formula  space group  theory  conduction-band effective mass [m0]
C6H10Cl2N4  P21/c  r2SCAN+rVV10  1.80
Rb3NpF6  C2  r2SCAN  0.56
F6O6Sb4Zn3  I-43m  r2SCAN  0.58
Li3Np2ScSe6  C2/m  r2SCAN  0.42